Calculated properties

The reaction Ru(tmm)(CO)3 → Ru(tmm)(CO)2* + CO (Ru(tmm)(CO)3 = tricarbonyl(trimethylenemethane)ruthenium) at a full inhibitor layer of octylphosphonic acid (bound by OctPO3H2 + OH* → PC8H18O3* + H2O; 0.7 per nm²) on methylated amorphous SiO<sub>2</sub> as a model for SiOCH, with 2.8 Si–CH<sub>3</sub> nm⁻² and 1.4 OH nm⁻² (in-plane cell area 1.45 nm², pressure of the gas 10 Pa) was studied in transition-state theory on HSE06-D3(BJ)//r²SCAN+rVV10 (remark: not checked against measurements; a spectator ligand has slipped on or left its metal; from a constrained structure, not a true saddle; one patch of a glass that a learned potential made; the constraint may raise the top; the slab may have a lower form; the true top may be higher; with estimated vibrations), where its log10(r<sub>net</sub> / s⁻¹) per site at 150 °C, competing reactions neglected equals -22.3, its log10(r<sub>net</sub> / s⁻¹) per site at 250 °C, competing reactions neglected equals -18.2 and its log10(r<sub>net</sub> / s⁻¹) per site at 350 °C, competing reactions neglected equals -15.3.